Calculated properties

Q: What does rev-vdW-DF2 give for a 2D sheet of ordered GeSe₀.₅Te₀.₅ (biaxial strain ε_∥ = +6%)?
A: The electron effective mass is 0.34 m0.